Simulation summary

Crystal, Case, Theory, Remark, O 1s XPS binding energy shift (initial-state approximation) referenced to the mean of all O sites in the defect-free film [eV], "O 1s binding energy shift without final-state effects, relative to the same atom in the absence of the defect [eV]"
amorphous InGaZnO4, "O atom (bonded to 2 In and 1 Zn; 3.39 Å from the defect) at an O vacancy holding one H (charge -1; as H on metal; the missing O was bonded to 3 In; nearest metals In at 1.9 Å, In at 2.0 Å, In at 2.2 Å, Zn at 3.0 Å and In at 3.1 Å)", r2SCAN meta-GGA, "not checked against measurements; a learned potential made the glass; it may ionize in a larger cell; metals trap two of the electrons, and in HSE06 such forms are almost never as stable as charge +1; without the cell's charged background, about 0.2 eV higher per unit of positive charge; with the core hole its sign may differ", -0.64, -0.14